r²SCAN run on LuYInSbO7 (Imma) finished: net spin moment = 0.00 μ_B/atom
optB86b-vdW run on PS2 (P-3m1) finished: net spin moment = 0.00 μ_B/atom
r2SCAN+rVV10 run on Nb3As2Te2 (P-3m1) finished: net spin moment = 0.00 μ_B/atom
HSE06 run on MgIn2P12N22 (C2/m) finished: net spin moment = 0.00 μ_B/atom